First-principles data

According to rev-vdW-DF2, CH₂OH* on CH₂CHCH₂-precovered Ir(111), 2.9 CH₂CHCH₂ nm⁻² (1.03 nm² cell) has a net Bader charge on the adsorbate of -0.14 e, a work function change on adsorption of -0.03 eV and a highest harmonic wavenumber of the adsorbate of 3527 cm-1.